Simulation summary

| Compound | Case | Theory | Remark | Minimum Ga–O bond length [Å] | d_max(Ga–O) [Å] | Substrate–adsorbate bond distance d(Ga–Cl) [Å] |
|---|---|---|---|---|---|---|
| adsorbate-free β-Ga₂O₃(010) | surface Ga atom (bonded to 3 O, and to Cl of the adsorbate; level with the adsorbate-free surface's top heavy atom) beside intact adsorbed MoO2Cl2, coverage 0.73 per nm² | r²SCAN+rVV10 | the surface is metastable, as it has a lower form; at best metastable, as a reacted form is lower | 1.75 | 1.89 | 2.28 |